First-principles data

amorphous InGaZnO4 with a low mass density of 4.75 g cm⁻³, In atom (neighbours O at 2.16, 2.19, 2.19 and 2.29 Å; H at 1.72 Å; nearest metal Ga at 2.93 Å; 1.72 Å from the defect) at an O vacancy holding one H (charge -1; as H on metal; the missing O was bonded to 3 In; nearest metals In at 1.6 Å, In at 1.9 Å, In at 2.1 Å, Zn at 3.0 Å and Zn at 3.3 Å) by r²SCAN (remark: not checked against measurements; a learned potential made the glass; it may ionize in a larger cell; metals trap two of the electrons, and in HSE06 such forms are almost never as stable as charge +1; without the cell's charged background, about 0.2 eV higher per unit of positive charge; with the core hole its sign may differ) → In 1s binding energy shift without final-state effects, relative to the In average in the defect-free film -0.08 eV, initial-state contribution to the In 1s binding energy shift, referenced to the same atom with no defect present 0.03 eV